First-principles data

BaZr(BO$_{3}$)$_{2}$ (barium zirconium borate) (space group R-3) / DFT-HSE06 / calculated minimum vertical gap between the valence and conduction bands: 6.16 eV / D$_{calc}$: 4.35 g/cm3 / decomposition energy (negative if stable): -25 meV per atom